DFT results

[r²SCAN] N at the bcc Mo Σ9 (221)[11̄0] symmetric tilt GB, one solute atom per 0.89 nm² (remark: this method missed its lab check): segregation energy from interstitial solution in bulk molybdenum to the energetically most favourable site (negative if bound) = -2.38 eV
[r²SCAN] C at the coincidence interface of Mo(110) with N-terminated TiN(111), one solute atom per 0.98 nm², matched at 14:13 surface cells, rotated by 0.8°, TiN strained by 0.2% and -2.7% (remark: not checked against measurements; an idealized interface, with no sites tried inside the TiN): segregation energy from interstitial solution in bulk molybdenum to the energetically most favourable site (negative if bound) = -1.72 eV
[RPBE] N segregant at the O-terminated Mo(110)/SiO₂(0001) coincidence interface (SiO₂ as α-quartz), one solute atom per 1.19 nm², matched at 17:6 surface cells, rotated by 4.7°, SiO2 strained by -0.9% and -4.3% (remark: not checked against measurements; an idealized interface, with no sites tried inside the SiO2; the partner has distorted): segregation energy from interstitial solution in bulk molybdenum to the energetically most favourable site (negative if bound) = -1.53 eV
[r²SCAN] B at the coincidence interface of Mo(110) with β-Si3N4(0001), substituting for Mo 1.2 Å from the interface plane, one solute atom per 1.05 nm², matched at 15:2 surface cells, rotated by 19.5°, Si3N4 strained by 3.6% and 1.5% (remark: not checked against measurements; an idealized interface, with no sites tried inside the Si3N4): E_seg vs. interstitial solute in bulk Mo (E_seg < 0: segregation favored) = -1.48 eV